Simulation summary

Compound	Symmetry	System	Method	Remark	Gadolinium Bader net charge at a total defect charge of +2 [e]
ferroelectric LiTaO3	R3c	Gd on Li's site	r²SCAN	-	2.18
bixbyite In₂O₃	Ia3̄	Gd_In, on the 24d site with 6 O neighbours at a mean 2.19 Å	r²SCAN	this charge state isn't settled	2.16